According to r2SCAN, an O atom (bonded to 2 In and 1 Zn; 2.90 Å from the defect) at an O vacancy holding one H (charge -1; as H on metal; the missing O was bonded to 2 In and 2 Zn; nearest metals In at 1.7 Å, Zn at 1.8 Å, In at 2.1 Å, Zn at 2.3 Å and Ga at 3.4 Å) in InGaZnO4 in a low-density amorphous state at 5.24 g/cm³ (remark: such values missed their lab check; a learned potential made the glass; it may ionize in a larger cell; metals trap two of the electrons, and in HSE06 such forms are almost never as stable as charge +1) has a quadrupole coupling C_Q of ¹⁷O of 5.84 MHz and a field-gradient asymmetry η of 0.04.
According to rev-vdW-DF2//r2SCAN+rVV10, the etch step *MoCl2 + *Cl → MoCl3(g) (the Mo is an adatom, and takes Cl from the terrace) on Mo(110) bearing 5.4 terrace Cl per nm² (1.12 nm² slab cell) (remark: not checked against measurements; a structure isn't fully relaxed) has a reaction energy (to the adsorbed products, before desorption) of 0.77 eV.
According to HSE06-D3(BJ)//r2SCAN+rVV10, the reaction As (adatom) + Sb (top layer) → As (top layer) + Sb (adatom) (an adatom's exchange into the top layer) on clean (110) face of GaSb (in-plane supercell area 1.58 nm²) (remark: not checked against measurements; a lower path may exist) has an activation barrier of 0.72 eV, a reverse barrier of 0.80 eV and an overall barrier (largest rise from any state to a later one) of 0.72 eV.
According to transition-state theory on r2SCAN+rVV10, tetrakis(dimethylamido)hafnium adsorbed on a full inhibitor layer of hexafluoroacetylacetone (enol) (bound by Hhfac → C5HO2F6* + ½ H2; 2.0 per nm²), less one molecule per cell, on bare W(110) slab (surface cell area 1.48 nm², p = 10 Pa) (remark: not checked against measurements; with estimated vibrations) has a log10 of the equilibrium fractional coverage by the intact molecule, ignoring reactions (250 °C) of -5.0.